Ru(0001) with one hcp-bound O atom per four top-layer Ru atoms (2×2 periodicity), surface Ru atom (bonded to O and 9 Ru, and to Mo of the adsorbate; 1.2 Å below the adsorbate-free surface's top heavy atom) beside intact adsorbed Mo(NMe2)4, surface coverage 0.99 nm⁻² by r2SCAN on r2SCAN+rVV10 geometries (remark: partly dissociated, with a bond stretched by over 18%) -> net Bader charge of the ruthenium atom in the ground state 0.05 e, q_Bader(Ru) with the core hole (hole charge included) -0.26 e